Compound, Symmetry, Theory, Remark, E_f [eV atom⁻¹]
BeCd3Se2Te2, "C2, monoclinic", r²SCAN, -, -0.64
intermetallic CaAuCu, "Imm2, orthorhombic", LDA, -, -0.45
MgZn3Se4 (magnesium zinc selenide), "Pm, monoclinic", PBEsol+D3(BJ), -, -0.67
Rb2ScO6Cl, "Fm-3m, cubic", MACE-MPA-0 (machine-learned potential), -, -0.92
intermetallic TiPdZnIn, "F-43m, cubic", HSE06, -, -0.42
V2Pd, P4/nmm, vdW-DF-cx, -, -0.19
Mg2ZnBi2, P3m1, r²SCAN, -, -0.16
Ga5P4As, "I-4m2, tetragonal", PBEsol, -, -0.39
LaYGa2Si2, P-3m1, rev-vdW-DF2, doubtful: it includes the strain energy of another functional's geometry, -0.70
BaFe2Si2N, I4/mmm, r2SCAN+rVV10, -, -0.51
intermetallic PdAuIn2, "P4/mmm, tetragonal", PBEsol, -, -0.31
intermetallic CrAu5, "P4/mmm, tetragonal", MS-B86bl, not the ground state; doubtful: it includes the strain energy of another functional's geometry, 0.02
W3Te (tungsten telluride), "Pm-3n, cubic", PBEsol, -, 0.75
intermetallic Co2PdAl3, "P-3m1, trigonal", PBEsol, -, -0.66
Pb4Cu2SeTe5, "P3m1, trigonal", PET-OMat-S (machine-learned potential), -, -0.20
intermetallic LiBa2AgBi2, "P-6m2, hexagonal", r²SCAN, -, -0.92